Compound & Space group & System & Theory & Remark & E$_{surf}$ [J/m²] \\
\hline
HfGeSe3 & Pnma & (101) surface & r2SCAN+rVV10 & - & 0.2 \\
monoclinic BaLaS$_{4}$Sc$_{2}$Se$_{2}$Tl & Cc & (1 1 -1) facet & r2SCAN & - & 0.5 \\
monoclinic FeO$_{4}$P & P2$_{1}$/c & (0 1 0) facet & r2SCAN+U & - & 0.8 \\
orthorhombic AlAs$_{3}$Ga$_{2}$ & Cmc2$_{1}$ & (3 1 0) facet & r2SCAN & - & 0.7 \\
cubic VW$_{3}$ & Fm-3m & (2 2 1) facet & r2SCAN & - & 3.7 \\
tetragonal CPrSi$_{2}$W$_{2}$ & P4/mmm & (1 1 3) facet & r2SCAN & - & 1.8 \\
BaSb2O6 & P-31m & (0001) surface, another cut & r2SCAN & may be polar & 2.1 \\
Ca2AlSbO6 & P21/c & (010) surface & r2SCAN & - & 1.6 \\